DFT results

r²SCAN predicts that Co4 Cu1 (space group #71) has a density of states within about 0.2 eV of the Fermi level of 0.645 states/eV per atom, a spin polarisation near the Fermi level of -59.04 % and a largest spin moment on one atom of 1.828 μB.

PW91 gives the (112̄0) Ag2 Bi1 In1 Li4 surface (space group #160) (11.6 Å thin film) a density of states within about 0.2 eV of the Fermi level of 0.290 states/eV per atom.

GGA-PBE predicts that the (0001) hexagonal TaSi₂ surface (6.6 Å thin film) has a density of states within about 0.2 eV of the Fermi level of 0.863 states/eV per atom.

GGA-PBE predicts that the (112̄0) Ga1 Ir2 Pb1 surface (space group #187) (3.9 Å thin film) has a density of states within about 0.2 eV of the Fermi level of 0.854 states/eV per atom.

GGA-PBE gives the (010) orthorhombic CuSe₂ surface (12.2 Å thin film) a density of states within about 0.2 eV of the Fermi level of 0.511 states/eV per atom.

rev-vdW-DF2 gives the (001) Al1 Mg1 Pt2 surface (space group #4) (14.9 Å thin film) (remark: doubtful) a density of states within about 0.2 eV of the Fermi level of 0.338 states/eV per atom.

GGA-PBE predicts that Al3 Ni1 Pt1 (space group #156) has a density of states within about 0.2 eV of the Fermi level of 0.215 states/eV per atom, a shear modulus (Hill average) of 75.64 GPa, a Young's modulus (Hill average) of 192.4 GPa, an elastic constant C11 of 227.6 GPa, an elastic constant C12 of 95.15 GPa and an elastic constant C13 of 82.32 GPa.

r²SCAN gives ordered GaP₀.₅Sb₀.₅ (space group #156) a density of states within about 0.2 eV of the Fermi level of 0.025 states/eV per atom.